Computed values

Formula	Space group	System	Method	Remark	Result
reaction Ru(EtCp)(dmpd)* + O* → Ru(CH3C(CH)CHC(CH2)CH3)(EtCp)* + OH* on Ru(0001) precovered with 5.0 O per nm²	-	1.59 nm² cell, dmpd: 2,4-dimethylpentadienyl	rev-vdW-DF2	this method missed its lab check on clean surfaces' barriers; the clean surface's cell may differ in width	change in apparent activation energy relative to the clean surface, both measured from the gas phase 0.63 eV
reaction Mo(NH2)4⁺(g) → Mo(NH2)3(g) + NH2⁺(g)	-	-	ωB97M-V//ωB97X-D3(BJ)	not checked against measurements	0 K dissociation energy 8.15 eV
gas-phase reaction La(nacnac)3 → La(nacnac)2 + nacnac	-	nacnac: N,N'-dimethyl-2,4-pentanediiminato	a collision-limit estimate on PBE0-D3(BJ)	not checked against measurements; the functionals disagree widely	log10 of the upper-bound first-order rate constant (s⁻¹) in the high-pressure limit at 200 °C -24.4; log10 of the upper-bound first-order rate constant (s⁻¹) in the high-pressure limit at 300 °C -16.5; log10 of the upper-bound first-order rate constant (s⁻¹) in the high-pressure limit at 400 °C -10.9
initially bare InP(110), after adsorbing 6.1 HF per nm²	-	removal of one surface atom as PF3(g), 1.47 nm² cell	r²SCAN+rVV10	not checked against measurements; an upper bound	energy cost of removal at the easiest site found, with any ligands abstracted from the surface 2.55 eV
gas-phase dissociative ionization e⁻ + phenol → OPh⁺ + H + 2 e⁻	-	-	B2GP-PLYP-D3(BJ)//ωB97X-D3(BJ)	this method's mean absolute error is over its lab check's limit	thermochemical threshold Eth(0 K) 12.16 eV
β-gallium(III) oxide	#12	vacancy-assisted diffusion of substitutional zirconium on gallium sites, path: the lowest for long-range travel along one line, charge -2	r2SCAN	depends on the cell's size; not checked against measurements	barrier height for migration 2.17 eV
gas-phase abstraction Rh(acac)(cod) + OH → Rh(CH3C(O)CHC(CH2)O)(cod) + H2O	-	acac: acetylacetonate, cod: 1,5-cyclooctadiene	ωB97X-D3(BJ)	-	ΔS_rxn at 298 K and 1 bar 7.7 J/(mol K); zero-point energy difference (products minus reactants) -1.5 kJ/mol
ClF3 adsorption on Si(100)-2×1 with a single H on each atom of every dimer	-	molecularly adsorbed at 0.85 per nm²	r²SCAN+rVV10	not checked against measurements; at best metastable, as a reacted form is lower in r2SCAN+rVV10	adsorption energy E_ads (negative = exothermic) -0.44 eV